Calculations on H interstitial in low-density amorphous InGaZnO4 (5.53 g/cm³) with hybrid DFT (HSE06) (remark: a learned potential made the glass; not checked against measurements) yield a standard deviation over sites of the lowest single-hop barrier for proton transfer to another O, charge +1 of 0.30 eV.